## tetragonal Mg2HgZn2Se5 (I-4m2, No. 119)
r2SCAN meta-GGA results
remark: without LO-TO splitting
maximum zone-center phonon frequency (no LO-TO splitting): 334 cm⁻¹